DFT results

CoIr (Pmmn) by DFT (r2SCAN) -> ε_1 at 633 nm -7.2, imaginary part of the dielectric function at 633 nm 41
rhombohedral Y₈SiP₃Te₄ (No. 166) by r2SCAN+rVV10 -> ε_1 at 633 nm 6.0, imaginary part of the dielectric function at 633 nm 7.6
La3Ni7Ge4 (C2/m) by DFT (r2SCAN) -> ε_1 at 633 nm -2.5, imaginary part of the dielectric function at 633 nm 21
tetragonal SrAu₂Ge₂ (No. 129) by DFT (r2SCAN) -> ε_1 at 633 nm -5.6, imaginary part of the dielectric function at 633 nm 11
rhombohedral LaYGeSe (No. 160) by r2SCAN+rVV10 -> ε_1 at 633 nm 4.5, imaginary part of the dielectric function at 633 nm 8.8
orthorhombic Mg₃Au₂Zn₉ (No. 71) by DFT (r2SCAN) -> ε_1 at 633 nm -21, imaginary part of the dielectric function at 633 nm 22
monoclinic Y₂RuSn₂ (No. 12) by DFT (r2SCAN) -> ε_1 at 633 nm 2.0, imaginary part of the dielectric function at 633 nm 17
tetragonal ScPd₁₄Cu (No. 123) by DFT (r2SCAN) -> ε_1 at 633 nm -14, imaginary part of the dielectric function at 633 nm 19
orthorhombic Ba₃Zn₂In₃ (No. 63) by DFT (r2SCAN) -> ε_1 at 633 nm 0.06, imaginary part of the dielectric function at 633 nm 14
Mg3Ag4In2Ga2 (P-3m1) by DFT (r2SCAN) -> ε_1 at 633 nm -12, imaginary part of the dielectric function at 633 nm 14
trigonal HfZrCSe (No. 164) by DFT (r2SCAN) -> ε_1 at 633 nm -1.8, imaginary part of the dielectric function at 633 nm 12
tetragonal YZrCu₂ (No. 123) by DFT (r2SCAN) -> ε_1 at 633 nm -1.3, imaginary part of the dielectric function at 633 nm 14
SrMgNi2In4 (Amm2) by DFT (r2SCAN) -> ε_1 at 633 nm -1.9, imaginary part of the dielectric function at 633 nm 21
tetragonal Zr₃MoRh₂ (No. 123) by DFT (r2SCAN) -> ε_1 at 633 nm 1.2, imaginary part of the dielectric function at 633 nm 25
orthorhombic Ba₃SnO (No. 74) by r2SCAN+rVV10 -> ε_1 at 633 nm 6.9, imaginary part of the dielectric function at 633 nm 12
tetragonal VRhGe (No. 129) by DFT (r2SCAN) -> ε_1 at 633 nm 2.8, imaginary part of the dielectric function at 633 nm 35
LaNiN3 (Cmmm) by DFT (r2SCAN) -> ε_1 at 633 nm 0.65, imaginary part of the dielectric function at 633 nm 16
orthorhombic Rh₃PtSn₂ (No. 26) by DFT (r2SCAN) -> ε_1 at 633 nm -2.9, imaginary part of the dielectric function at 633 nm 21
triclinic Ag₄Ga₂Al (No. 2) by DFT (r2SCAN) -> ε_1 at 633 nm -20, imaginary part of the dielectric function at 633 nm 19
La2Zn2Al (C2/m) by DFT (r2SCAN) -> ε_1 at 633 nm -3.3, imaginary part of the dielectric function at 633 nm 24
tetragonal Ce₃Ga₄Cl (No. 140) by DFT (r2SCAN) -> ε_1 at 633 nm 2.9, imaginary part of the dielectric function at 633 nm 20
orthorhombic Fe₃Co₃Si₂ (No. 47) by DFT (r2SCAN) -> ε_1 at 633 nm 5.4, imaginary part of the dielectric function at 633 nm 25
tetragonal Hf₈Pd₃Zn (No. 123) by DFT (r2SCAN) -> ε_1 at 633 nm -0.90, imaginary part of the dielectric function at 633 nm 26
orthorhombic ZrPdZn (No. 71) by DFT (r2SCAN) -> ε_1 at 633 nm -7.5, imaginary part of the dielectric function at 633 nm 27
monoclinic Rh₄Sn₃P (No. 6) by DFT (r2SCAN) -> ε_1 at 633 nm 5.3, imaginary part of the dielectric function at 633 nm 21
monoclinic germanium ditelluride (No. 15) by r2SCAN+rVV10 -> ε_1 at 633 nm 9.1, imaginary part of the dielectric function at 633 nm 7.7
orthorhombic Ni₃PtSi₄ (No. 25) by DFT (r2SCAN) -> ε_1 at 633 nm 4.5, imaginary part of the dielectric function at 633 nm 24
tetragonal MgZrPd₂Cu₂Al₂ (No. 115) by DFT (r2SCAN) -> ε_1 at 633 nm -3.4, imaginary part of the dielectric function at 633 nm 15
rock-salt YP (Fm-3m) by DFT (r2SCAN) -> ε_1 at 633 nm 7.9, imaginary part of the dielectric function at 633 nm 10
rhombohedral As₄Te₃ (No. 166) by r2SCAN+rVV10 -> ε_1 at 633 nm -22, imaginary part of the dielectric function at 633 nm 60
tetragonal Hf₅Ru₄Cu (No. 123) by DFT (r2SCAN) -> ε_1 at 633 nm 4.9, imaginary part of the dielectric function at 633 nm 21
tetragonal Ba₂InGa₃Al₄ (No. 115) by DFT (r2SCAN) -> ε_1 at 633 nm 4.1, imaginary part of the dielectric function at 633 nm 29